Calculated properties

Hg2KRb2F7 (I4/mmm, tetragonal) was studied in r2SCAN, where its average QTAIM atomic volume of Rb equals 27.1 Å^3, its average QTAIM atomic volume of K equals 22.1 Å^3, its average QTAIM atomic volume of Hg equals 17.3 Å^3 and its average QTAIM atomic volume of F equals 16.9 Å^3.

Within r2SCAN, Pd8Au2B (Imm2) is found to have an average QTAIM atomic volume of Pd of 15.3 Å^3, an average QTAIM atomic volume of Au of 17.7 Å^3 and an average QTAIM atomic volume of B of 6.2 Å^3.

Au2Ag2Mg3 (C2/m, monoclinic) was studied in r2SCAN, where its average QTAIM atomic volume of Mg equals 6.0 Å^3, its average QTAIM atomic volume of Ag equals 23.4 Å^3 and its average QTAIM atomic volume of Au equals 29.6 Å^3.

Pd3IrNi4 (I4/mmm, tetragonal) was studied in r2SCAN, where its average QTAIM atomic volume of Ni equals 10.5 Å^3, its average QTAIM atomic volume of Ir equals 16.5 Å^3 and its average QTAIM atomic volume of Pd equals 14.8 Å^3.

BiPd2La (P63/mmc, hexagonal) was studied in r2SCAN, where its average QTAIM atomic volume of La equals 21.6 Å^3, its average QTAIM atomic volume of Pd equals 21.4 Å^3 and its average QTAIM atomic volume of Bi equals 27.6 Å^3.

YMn6Si6 (P6/mmm) was studied in r2SCAN, where its average QTAIM atomic volume of Y equals 13.2 Å^3, its average QTAIM atomic volume of Mn equals 11.4 Å^3 and its average QTAIM atomic volume of Si equals 15.5 Å^3.

Fr2BaP2O6 (R-3m) was studied in r2SCAN, where its average QTAIM atomic volume of Fr equals 37.3 Å^3, its average QTAIM atomic volume of Ba equals 24.8 Å^3, its average QTAIM atomic volume of P equals 5.5 Å^3 and its average QTAIM atomic volume of O equals 17.5 Å^3.

TaHf2C3 (Pnma, orthorhombic) was studied in r2SCAN, where its average QTAIM atomic volume of Hf equals 10.8 Å^3, its average QTAIM atomic volume of Ta equals 11.3 Å^3 and its average QTAIM atomic volume of C equals 13.0 Å^3.

Within r2SCAN, GdVB4 (Pbam) is found to have an average QTAIM atomic volume of Gd of 14.3 Å^3, an average QTAIM atomic volume of V of 9.2 Å^3 and an average QTAIM atomic volume of B of 9.4 Å^3.

La2Te4SO14 (P-1, triclinic) was studied in r2SCAN, where its average QTAIM atomic volume of La equals 17.8 Å^3, its average QTAIM atomic volume of Te equals 19.3 Å^3, its average QTAIM atomic volume of S equals 3.5 Å^3 and its average QTAIM atomic volume of O equals 15.2 Å^3.

CrCoRh (Cmcm) was studied in r2SCAN, where its average QTAIM atomic volume of Cr equals 10.2 Å^3, its average QTAIM atomic volume of Co equals 11.7 Å^3 and its average QTAIM atomic volume of Rh equals 16.3 Å^3.

Tl2ThTe3 (C2/m) was studied in r2SCAN+rVV10, where its average QTAIM atomic volume of Tl equals 32.5 Å^3, its average QTAIM atomic volume of Th equals 24.6 Å^3 and its average QTAIM atomic volume of Te equals 43.9 Å^3.

Within r2SCAN, Ca2Ir2Cu (Immm) is found to have an average QTAIM atomic volume of Ca of 13.7 Å^3, an average QTAIM atomic volume of Ir of 27.5 Å^3 and an average QTAIM atomic volume of Cu of 18.0 Å^3.

PtSc2Si2 (P4/mbm, tetragonal) was studied in r2SCAN, where its average QTAIM atomic volume of Sc equals 11.2 Å^3, its average QTAIM atomic volume of Pt equals 26.3 Å^3 and its average QTAIM atomic volume of Si equals 17.5 Å^3.

Mo3V2Ta (P4/mmm, tetragonal) was studied in r2SCAN, where its average QTAIM atomic volume of Ta equals 15.1 Å^3, its average QTAIM atomic volume of V equals 11.0 Å^3 and its average QTAIM atomic volume of Mo equals 17.9 Å^3.

TaScP (Pnma, orthorhombic) was studied in r2SCAN, where its average QTAIM atomic volume of Sc equals 11.0 Å^3, its average QTAIM atomic volume of Ta equals 18.5 Å^3 and its average QTAIM atomic volume of P equals 21.2 Å^3.

Within r2SCAN, Y2AgGe3 (Fmmm) is found to have an average QTAIM atomic volume of Y of 16.7 Å^3, an average QTAIM atomic volume of Ag of 22.8 Å^3 and an average QTAIM atomic volume of Ge of 23.5 Å^3.

Na2PuAgSb2 (Pmc21) was studied in r2SCAN+rVV10, where its average QTAIM atomic volume of Na equals 10.6 Å^3, its average QTAIM atomic volume of Pu equals 24.2 Å^3, its average QTAIM atomic volume of Ag equals 24.0 Å^3 and its average QTAIM atomic volume of Sb equals 44.0 Å^3.

Within r2SCAN+rVV10, BiBa2 (I4/mmm, tetragonal) is found to have an average QTAIM atomic volume of Ba of 35.6 Å^3 and an average QTAIM atomic volume of Bi of 61.7 Å^3.

Within r2SCAN+U, MnSi2O5 (C2/c, monoclinic) is found to have an average QTAIM atomic volume of Mn of 10.3 Å^3, an average QTAIM atomic volume of Si of 2.6 Å^3 and an average QTAIM atomic volume of O of 12.4 Å^3.

Within r2SCAN, La2Pd3ZnAs4 (P-4m2) is found to have an average QTAIM atomic volume of La of 22.1 Å^3, an average QTAIM atomic volume of Pd of 19.1 Å^3, an average QTAIM atomic volume of Zn of 14.7 Å^3 and an average QTAIM atomic volume of As of 20.6 Å^3.

Be6Ir5Li (Immm, orthorhombic) was studied in r2SCAN, where its average QTAIM atomic volume of Li equals 2.8 Å^3, its average QTAIM atomic volume of Ir equals 22.6 Å^3 and its average QTAIM atomic volume of Be equals 2.0 Å^3.

Within r2SCAN+rVV10, PuRb2SbTe4 (P2/m, monoclinic) is found to have an average QTAIM atomic volume of Rb of 30.1 Å^3, an average QTAIM atomic volume of Pu of 23.6 Å^3, an average QTAIM atomic volume of Sb of 25.9 Å^3 and an average QTAIM atomic volume of Te of 48.3 Å^3.

Tl2Cs4O (R-3m, rhombohedral) was studied in r2SCAN, where its average QTAIM atomic volume of Cs equals 42.4 Å^3, its average QTAIM atomic volume of Tl equals 51.4 Å^3 and its average QTAIM atomic volume of O equals 18.4 Å^3.

PdCu2KBr8 (P-1, triclinic) was studied in r2SCAN+U+rVV10, where its average QTAIM atomic volume of K equals 23.7 Å^3, its average QTAIM atomic volume of Cu equals 13.6 Å^3, its average QTAIM atomic volume of Pd equals 15.3 Å^3 and its average QTAIM atomic volume of Br equals 33.8 Å^3.

Within r2SCAN, GaMn2 (Pnma, orthorhombic) is found to have an average QTAIM atomic volume of Mn of 13.3 Å^3 and an average QTAIM atomic volume of Ga of 16.6 Å^3.

SnIn2Au6 (C2/m, monoclinic) was studied in r2SCAN, where its average QTAIM atomic volume of Au equals 21.4 Å^3, its average QTAIM atomic volume of In equals 16.9 Å^3 and its average QTAIM atomic volume of Sn equals 18.1 Å^3.

AuCuCs4As2 (C2/m, monoclinic) was studied in r2SCAN+rVV10, where its average QTAIM atomic volume of Cs equals 36.8 Å^3, its average QTAIM atomic volume of Cu equals 23.1 Å^3, its average QTAIM atomic volume of Au equals 32.2 Å^3 and its average QTAIM atomic volume of As equals 36.2 Å^3.

In2ZnY3 (P4/mmm, tetragonal) was studied in r2SCAN, where its average QTAIM atomic volume of Y equals 18.2 Å^3, its average QTAIM atomic volume of Zn equals 27.4 Å^3 and its average QTAIM atomic volume of In equals 34.4 Å^3.

LiBa4CuO4(CO3)2 (I-42m) was studied in r2SCAN, where its average QTAIM atomic volume of Li equals 3.3 Å^3, its average QTAIM atomic volume of Ba equals 22.9 Å^3, its average QTAIM atomic volume of Cu equals 11.5 Å^3, its average QTAIM atomic volume of C equals 2.9 Å^3 and its average QTAIM atomic volume of O equals 14.1 Å^3.

Al3PdZr2 (P63/mmc, hexagonal) was studied in r2SCAN, where its average QTAIM atomic volume of Zr equals 16.7 Å^3, its average QTAIM atomic volume of Pd equals 27.0 Å^3 and its average QTAIM atomic volume of Al equals 14.5 Å^3.

Sc5CO5 (C2/m) was studied in r2SCAN, where its average QTAIM atomic volume of Sc equals 8.9 Å^3, its average QTAIM atomic volume of C equals 15.5 Å^3 and its average QTAIM atomic volume of O equals 14.2 Å^3.